HfTiZr2N (Pmmm) / HSE / near-Fermi-level density of states (DOS, window half-width ≈ 0.4 eV) 0.688 states/eV per atom / ω_max(Γ) of the simulation cell 556.7 cm^-1 / ΔE_mix vs. P4/mmm Hf2Zr2N and P4/mmm Ti2Zr2N -4.648 meV per atom
Pt9NiMn2 (P-3m1) / MGGAC / near-Fermi-level density of states (DOS, window half-width ≈ 0.4 eV) 0.733 states/eV per atom / spin polarization ratio near the Fermi energy -8.34 % / largest atomic spin magnetic moment 4.058 μ_B
MoZrTi6C4 (R3m) / GGA-PBEsol / near-Fermi-level density of states (DOS, window half-width ≈ 0.4 eV) 0.675 states/eV per atom / shear modulus (VRH average) 56.32 GPa / aggregate Young's modulus Y (VRH) 150.2 GPa / elastic stiffness coefficient c11 256.9 GPa / elastic stiffness coefficient c12 106.8 GPa / elastic stiffness coefficient c13 79.93 GPa
AlB2-type lutetium diboride / r²SCAN / near-Fermi-level density of states (DOS, window half-width ≈ 0.4 eV) 0.255 states/eV per atom